At the DD-PBE0 level, Ba3SiO5 (tribarium silicate) (space group P-43m) shows a calculated VBM–CBM gap of 5.58 eV.
At the HISS+SOC level, Sn2TiS6 (space group C2/m) shows a calculated VBM–CBM gap of 1.22 eV.
According to HISS, MnGa (space group P213) has a calculated VBM–CBM gap of 0.00 eV.
At the SG4 level, KRbSrCd2S4 (space group Cm) shows a calculated VBM–CBM gap of 1.73 eV.
At the TPSS level, HfIr2In (space group P4/mmm) shows a calculated VBM–CBM gap of 0.00 eV.
According to DFT-LDA, Ga7P3As2Sb2 (space group R3m) (+3.6% shear deformation between [11-20] and [0001]) has a calculated VBM–CBM gap of 0.00 eV.
At the GGA-PBEsol level, MnLi5 (space group Cmmm) (remark: not the ground state) shows a calculated VBM–CBM gap of 0.00 eV.
According to r2SCAN-L, Ta2NbWRu2 (space group Cmmm) has a calculated VBM–CBM gap of 0.00 eV.
At the GW (G0W0 from r2SCAN) level, Mg5STe4 (space group R3m) shows a calculated VBM–CBM gap of 3.40 eV.
According to DFT-LDA, SrCaSn2TeS3 (space group Pm) has a calculated VBM–CBM gap of 0.92 eV.
Experiment gives SrHfO3 (cubic perovskite, Pm-3m) a band gap of 6.1 eV. At the MN15-L level, SrHfO3 (strontium hafnate) (space group C2/m) shows a calculated VBM–CBM gap of 3.86 eV.
According to r2SCAN meta-GGA, Sc2CH2 (space group P-3m1) (under biaxial strain of +0.5% in the (0001) plane) has a calculated VBM–CBM gap of 0.00 eV.
According to PBE0, Pb2SnZnSe4 (space group Pm) has a calculated VBM–CBM gap of 2.25 eV.
At the GGA-PBEsol level, K2AcLaS4 (space group P2/m) shows a calculated VBM–CBM gap of 2.61 eV.
Experimentally, unstrained MgSiO3 (enstatite, Pbca) has a band gap of 8.8 eV (300 K, normal-incidence specular reflectance). At the HSE06 hybrid DFT level, high-pressure clinoenstatite (magnesium metasilicate) (under biaxial strain of -2.25% in the (001) plane) shows a calculated VBM–CBM gap of 6.72 eV.
At the r2SCAN meta-GGA level, Mg2HgO3 (space group Cmcm) shows a calculated VBM–CBM gap of 0.00 eV.
According to HISS, HfZrZnIn (space group I4/mmm) has a calculated VBM–CBM gap of 0.00 eV.
According to HSE06 hybrid DFT, SrZnOTe (space group P63mc) (+1.5% biaxial strain in the (10-10) plane) has a calculated VBM–CBM gap of 2.69 eV.
According to HSE06 hybrid DFT, GaAl2P2Sb (space group Imm2) (at the lattice parameters of GaAl2P2As) has a calculated VBM–CBM gap of 1.41 eV.
According to r2SCAN meta-GGA, TiRhCoNi (space group Pmmm) has a calculated VBM–CBM gap of 0.00 eV.
At the HSE06 hybrid DFT level, CdHfO3 (cadmium hafnate) (space group R-3) (under biaxial strain of +1.6% in the (10-10) plane) shows a calculated VBM–CBM gap of 4.41 eV.
According to mBEEF, anti-ThCr2Si2-type La2BiO2 has a calculated VBM–CBM gap of 0.00 eV.
According to HSE06 hybrid DFT, ScIr2AgB2 (space group Cmmm) has a calculated VBM–CBM gap of 0.00 eV.
According to HSE06 hybrid DFT, Ga5Sb3Se3 (space group Pmm2) has a calculated VBM–CBM gap of 0.82 eV.
At the GGA-PBEsol level, V3Fe5 (space group R32) (remark: doubtful) shows a calculated VBM–CBM gap of 0.00 eV.
According to r2SCAN meta-GGA, BiInO2S (space group P4mm) (at the lattice parameters of BiGaO2S) has a calculated VBM–CBM gap of 2.19 eV.
According to HISS+SOC, W3MoN4 (space group P-6m2) has a calculated VBM–CBM gap of 0.00 eV.
According to rev-vdW-DF2, In6P4SbAs (space group Cm) ((010)-plane biaxial strain: +3%, cell clamped out of plane) has a calculated VBM–CBM gap of 0.00 eV.
According to MGGAC, Cd5ZnSSe5 (space group R3) ((0001)-plane biaxial strain: +1%, cell clamped out of plane) has a calculated VBM–CBM gap of 1.98 eV.
According to HSEsol, WTi3Si4 (space group Pmm2) has a calculated VBM–CBM gap of 0.00 eV.
At the LDA (VWN) level, CuPdNi2 (space group P2/m) shows a calculated VBM–CBM gap of 0.00 eV.
As measured, Si0.5Ge0.5 (alloy, amorphous) has an optical gap of 1.45 eV (film, hydrogenated a-Si,Ge:H, about 50 at.% Ge, glow discharge, Tauc plot). According to GLLB-SC, SiGe (space group Pmma) (at a pressure of 2 GPa) has a calculated VBM–CBM gap of 0.59 eV.